First-principles data

According to r2SCAN ΔSCF on r2SCAN+rVV10 geometries, an O atom (in C9H17HfN2O3; bonded to 2 O) of the adsorbed product of the step O-Hf(C5H5)(NMe2)2* + O3 → O-Hf(NMe2)2(C5H5O3)* (earlier: HfCp(NMe2)3 binds at O-H and loses NMe2 as HNMe2) on α-cristobalite SiO2(101) with 4.9 Q³ silanols/nm² (coverage 0.61 per nm²) (remark: its lab check passed, but had no case like this; the product may have lower forms; less sure, as electrons probably drifted into a level that the hole pulls down) has an EB(O 1s) (adsorbate-free surface E_vac = 0, calibrated to one experimental line) of 539.95 eV, an oxygen 1s core-electron binding energy shift (ΔCEBE) from the same level in the substrate of 1.98 eV and a screening component of the substrate-referenced oxygen 1s binding-energy shift of -0.74 eV.

At the r2SCAN ΔSCF on r2SCAN+rVV10 geometries level, an O atom (in C5MoO5; bonded to C; O-C 1.15 Å) of the adsorbed product of the step Mo(CO)6 → Mo(CO)5* + CO on hydroxylated monoclinic HfO2(-111), with 2.3 terminal OH and 2.3 bridging OH per nm² (coverage 0.76 per nm²) (remark: its lab check passed, but had no case like this; the product may have lower forms) shows an EB(O 1s) (adsorbate-free surface E_vac = 0, calibrated to one experimental line) of 537.78 eV, an oxygen 1s core-electron binding energy shift (ΔCEBE) from the same level in the substrate of 2.58 eV, an initial-state contribution to the substrate-referenced oxygen 1s binding-energy shift of 1.88 eV and a screening component of the substrate-referenced oxygen 1s binding-energy shift of 0.70 eV.